Calculated properties

Calculations on the (10-10) face of Be2Re in P63/mmc, #194 (thickness t = 7.5 Å) with DFT (PBEsol) yield a γ_surf of 3.9 J/m^2.
Calculations on the neutral Al_As defect (next to 1 Al, 1 Ga and 2 In) in In2GaAl3As6 in P31m, #157 (36-atom host supercell) with r2SCAN meta-GGA yield a calculated width of the largest electronic gap close to EF of 0.733 eV and a calculated gap between the highest occupied and lowest unoccupied levels of 0.000 eV.
With BLYP, we obtain for LaBiO4 in C2/c a calculated smallest valence-to-conduction band gap at the same k-point of 1.332 eV.
Calculations on the (100) face of ZrPd5Ag2 in I4/mmm, #139 (thickness t = 10.1 Å) with HSE12 yield a calculated bandgap energy of 0.0 eV.
Calculations on the Ni_Cd defect in cubic CdS in F-43m, #216 (1-in-16 replacement) with r2SCAN meta-GGA yield a total spin moment ms of the cell of 1.998 μ_B and a highest spin magnetic moment among all atomic sites of 1.359 μ_B.
With PET-OMAD-S (machine-learned potential), we obtain for ZnSnAsSb in Cc, #9 a lowest zone-centre optic mode frequency (negative when imaginary) of 47.79 cm-1.
With DFT-LDA, we obtain for the O_F defect in rutile MgF2 (O doping level: 12.5%) a total spin moment ms of the cell of 1 μ_B and a highest spin magnetic moment among all atomic sites of 0.517 μ_B.
With DFT (PBEsol), we obtain for the (001) face of Au5Cu2 in C2/c, #15 (thickness t = 3.6 Å) a γ_surf of 1.3 J/m^2.
With r2SCAN meta-GGA, we obtain for the (110) face of Sc4FeGa3 in P4/mmm, #123 (thickness t = 4.5 Å) an average nearest-neighbour interatomic distance of 2.598 Å, a vertical distance between the film's topmost and bottommost nuclei of 2.756 Å and a min. internuclear distance of 2.256 Å.
With HSE06 hybrid DFT, we obtain for Ba4Bi2S in C2/m, #12 a calculated width of the largest electronic gap close to EF of 0.843 eV and a calculated gap between the highest occupied and lowest unoccupied levels of 0.843 eV.
With DFT (PBEsol), we obtain for the (100) surface of Zn2NI in Pnma (9.5 Å film) a γ_surf of 0.6 J/m^2.
With DFT (PBEsol), we obtain for the (11-20) face of Sc4InGaN2 in P-6m2, #187 (thickness t = 4.8 Å) a vacuum work function of 3.3 eV.
Calculations on the (100) surface of CaFeNiSi2 in I-4m2 (7.7 Å film) with r2SCAN meta-GGA yield an average nearest-neighbour interatomic distance of 2.410 Å, a vertical distance between the film's topmost and bottommost nuclei of 6.199 Å and a min. internuclear distance of 2.227 Å.
With DFT-LDA, we obtain for the (101) surface of Sr2Cu in I4/mmm (11.0 Å film) (remark: doubtful: it includes the strain energy of another functional's geometry) a γ_surf of 0.5 J/m^2.
Calculations on the neutral Au_Mg defect in Mg3AuN in Pm-3m, #221 (40-atom host supercell) with HISS yield a DOS near EF (about ±0.4 eV) of 0.263 states/eV per atom.
Calculations on CuGaBr4 in C2 with DFT (PBEsol) yield a unit-cell parameter a of 8.123 Å, a cell parameter along the b axis of 10.51 Å, a unit-cell parameter c of 5.745 Å, a calculated density of 4.336 g/cm3, an average nearest-neighbour interatomic distance of 2.367 Å and a mean bond length at the Ga site for 4-fold coordination of 2.358 Å.